Simulation summary

According to PET-OMat-S (machine-learned potential), an In-on-S substitution (site 1 of 3) in TiS3 (titanium trisulfide) in P2_1/m (1 out of 24) (remark: doubtful: it includes the strain energy of another functional's geometry) has a ΔE_sub of 0.34 eV.
According to DFT-LDA, YSc2Te4 in C2/m has a computed band gap of 0.00 eV.
According to HSE06 hybrid DFT, a slab cut parallel to the (0001) plane of Au3Cu (approximately 12 Å in thickness, {0001}-oriented in the parent hexagonal frame, zinc in place of the outermost gold) (remark: doubtful) has a density of electronic states g(E) within roughly 0.2 eV on either side of the Fermi level of 0.291 states/eV per atom.
At the r2SCAN+D3(BJ) level, NbPd9Ag2 in P4/mmm shows a density of electronic states g(E) within roughly 0.4 eV on either side of the Fermi level of 0.745 states/eV per atom.
According to r2SCAN meta-GGA, the (100) surface of RbO4I in I41/a (9.0 Å film) has a surface energy σ of 0.31 J/m^2.
At the r2SCAN meta-GGA level, the (100) surface of ordered In0.5Ga0.5Sb in Pmn2_1 (11.1 Å slab) shows an E_vac − E_VBM of 4.71 eV.
According to GGA-PBEsol, the (100) surface of CoPt8 in I4/mmm (8.2 Å slab) has a density of electronic states g(E) within roughly 0.2 eV on either side of the Fermi level of 1.560 states/eV per atom, an electron spin polarization in an energy window around E_F of -22.80 % and a largest atomic spin magnetic moment of 2.143 μB.
At the r2SCAN meta-GGA level, Sc2RuNi in P4/mmm shows an a of 3.200 Å, a lattice constant c of 6.232 Å, a D_calc of 6.496 g cm⁻³, an average nearest-neighbor distance of 2.744 Å and a shortest interatomic distance d_min of 2.740 Å.
According to HSE06 hybrid DFT, the (001) surface of Ba2AuSe in Cmcm (11.8 Å film) (remark: doubtful: it includes the strain energy of another functional's geometry) has a surface energy σ of 0.53 J/m^2.
At the r2SCAN+D4 level, an I-on-Te substitution in La2AsTe in R3m (1 out of 13) shows a density of electronic states g(E) within roughly 0.4 eV on either side of the Fermi level of 0.503 states/eV per atom.
According to DFT-LDA, the (001) surface of RbNaCdO2 in C2/c (9.6 Å slab) has an E_vac − E_VBM of 3.75 eV.
At the DFT-LDA level, Sn substituting for Ga in CsGaS3 in P21/c (1 in 8) shows a net spin magnetisation per cell of 1 μB and a largest atomic spin magnetic moment of 0.220 μB.
According to r2SCAN0, a neutral Sn-on-Pt antisite in Sn3Pt2S10 in P-3m1 (45-atom cell) has a computed max. energy gap near E_F of 2.210 eV and a computed highest occupied to lowest unoccupied eigenvalue gap of 2.210 eV.
Measurements on bulk Zr3Sn (A15, Pm-3n) find a band gap of 0 eV (a metal, no gap). According to HSE06 hybrid DFT, the (111) surface of Zr3Sn in Pm-3m (12.7 Å slab) has a computed band gap of 0.00 eV.
At the r2SCAN meta-GGA level, a Ge-on-P substitution in KPO2H2 in C2/c (1 out of 4) shows a net spin magnetisation per cell of 1 μB and a largest atomic spin magnetic moment of 0.289 μB.
At the r2SCAN+rVV10 level, a neutral Pb-on-Se antisite in Pb3SnS3Se in R3m (32-atom cell, from the pure elements) shows an E_f of 3.21 eV.
At the MACE-MPA-0 (machine-learned potential) level, Co2CuSn4 in R-3m shows a bulk modulus K of 90 GPa.
According to WC, the (110) surface of ordered Hg0.5Zn0.5S0.5Se0.5 in P222_1 (8.1 Å slab) has a computed direct band gap of 1.303 eV.
At the r2SCAN meta-GGA level, RhPt3 in P4/mmm (under +2.4% of biaxial strain in the (001) plane) shows a density of electronic states g(E) within roughly 0.4 eV on either side of the Fermi level of 1.559 states/eV per atom.
According to GGA-PBEsol, an Y-on-Ca substitution in Ca2CuO3 (dicalcium cuprate) in Immm (10% Y doping) has a density of electronic states g(E) within roughly 0.4 eV on either side of the Fermi level of 0.174 states/eV per atom.
At the HSE06 hybrid DFT level, ordered Sr0.75Ca0.25Al2 in Cm shows a density of electronic states g(E) within roughly 0.4 eV on either side of the Fermi level of 0.420 states/eV per atom.
According to GGA-PBEsol, a neutral Te-on-Sb antisite defect in Bi2Sb2Te3 in R-3m (vs. pure elements, 28 atoms/cell) has an E_f of 0.64 eV.
According to SOGGA, TaRuRh2 in Cmcm has a density of electronic states g(E) within roughly 0.4 eV on either side of the Fermi level of 0.836 states/eV per atom and an enthalpy of mixing ΔH_mix from the P63/mmc end members TaRh3 and TaRu3 of -3.877 meV per atom.
According to HSE06 hybrid DFT, Ir8Co in I4/mmm has a computed band gap of 0.00 eV.
At the rev-vdW-DF2 level, a N-on-S substitution in TaSnS2Se2 in P-3m1 (1 out of 8) (remark: doubtful) shows a ΔE_sub of 2.12 eV.
At the r2SCAN meta-GGA level, a N-on-S substitution in LaAuS2 in Pnnm (1 out of 16) shows a computed max. energy gap near E_F of 1.957 eV and a computed highest occupied to lowest unoccupied eigenvalue gap of 0.000 eV.
At the HSE06 hybrid DFT level, a Ga-on-Ge substitution (site 5 of 5) in ordered Sn0.375Ge0.625Se0.125Te0.875 in P1 (1 out of 10) (remark: doubtful: it includes the strain energy of another functional's geometry) shows a ΔE_sub of -0.23 eV.
At the HSE06 hybrid DFT level, MgTl2SiTe3Se in Cm shows a bulk modulus K of 18 GPa.
According to HSE06 hybrid DFT, a Ga-on-Ge substitution in thortveitite-type scandium pyrogermanate (1 out of 6) has a computed max. energy gap near E_F of 5.023 eV, a computed highest occupied to lowest unoccupied eigenvalue gap of 0.093 eV, a net spin magnetisation per cell of 1 μB and a largest atomic spin magnetic moment of 0.402 μB.
At the r2SCAN+SOC level, TiTa2NbC4 in I-4m2 (remark: doubtful: it includes the strain energy of another functional's geometry) shows an E_form of -0.85 eV atom⁻¹.
According to HSE06 hybrid DFT, a neutral vacancy on the Pt sublattice (8-fold site) in Ca2Pt3InGa4 in P-4m2 (vs. pure elements, 30 atoms/cell) (remark: doubtful: it includes the strain energy of another functional's geometry) has an E_f of 2.01 eV.
At the r2SCAN+rVV10 level, a Si-on-Ga substitution (site 4 of 4) in ordered Sc0.125Ga0.5Al0.375N in Cm (1 out of 8) shows a net spin magnetisation per cell of 0.958 μB and a largest atomic spin magnetic moment of 0.145 μB.